Q: What does ωB97X-D3(BJ) give for gaseous TiF(OH)2 (name: fluorodihydroxotitanium)?
A: The ZPE correction is 0.733 eV, the lowest normal-mode frequency (harmonic) is 104 cm⁻¹ and the harmonic wavenumber of the highest-frequency mode is 4009 cm⁻¹.

Q: What does ωB97X-D3(BJ) give for gaseous Ge(vinyl)4 (name: tetravinylgermane)?
A: The ZPE correction is 4.653 eV.

Q: What does ωB97X-D3(BJ) give for gaseous CrOCl3 (name: trichlorooxochromium)?
A: The ZPE correction is 0.213 eV, the lowest normal-mode frequency (harmonic) is 69 cm⁻¹ and the harmonic wavenumber of the highest-frequency mode is 1187 cm⁻¹.

Task: estimate the ωB97X-D3(BJ) result for gaseous IrF(CO)⁺ (doublet, cation of: carbonylfluoroiridium).
Answer: ZPE correction 0.284 eV

Q: What does ωB97X-D3(BJ) give for gaseous RhCp(CO)(N2)⁺ (doublet, cation of: carbonyl(cyclopentadienyl)(dinitrogen)rhodium)?
A: The ZPE correction is 2.761 eV.

Q: What does ωB97X-D3(BJ) give for gaseous PtCl4⁺ (doublet, rearranged, cation of: platinum tetrachloride) (remark: a ground state's spin is unsure)?
A: The ZPE correction is 0.135 eV, the lowest normal-mode frequency (harmonic) is 50 cm⁻¹ and the harmonic wavenumber of the highest-frequency mode is 572 cm⁻¹.

Task: estimate the ωB97X-D3(BJ) result for gaseous AlH(SMe) (name: hydrido(methanethiolato)aluminium).
Answer: ZPE correction 1.233 eV and harmonic wavenumber of the highest-frequency mode 3180 cm⁻¹

Q: What does ωB97X-D3(BJ) give for gaseous Ga(acac)3⁻ (doublet, anion of: tris(acetylacetonato)gallium)?
A: The ZPE correction is 9.179 eV.

Task: estimate the ωB97X-D3(BJ) result for gaseous Ru(acac)(CO)⁻ (triplet, anion of: (acetylacetonato)(carbonyl)ruthenium) (remark: a ground state's spin is unsure).
Answer: ZPE correction 3.266 eV

Q: What does ωB97X-D3(BJ) give for gaseous Bi(NH2) (name: amidobismuth)?
A: The ZPE correction is 0.657 eV.

Task: estimate the ωB97X-D3(BJ) result for gaseous AlMe2(OAc)⁺ (doublet, cation of: (acetato)dimethylaluminium).
Answer: ZPE correction 3.321 eV

Task: estimate the ωB97X-D3(BJ) result for gaseous MoF3Cl (name: chlorotrifluoromolybdenum).
Answer: ZPE correction 0.199 eV, lowest normal-mode frequency (harmonic) 107 cm⁻¹ and harmonic wavenumber of the highest-frequency mode 704 cm⁻¹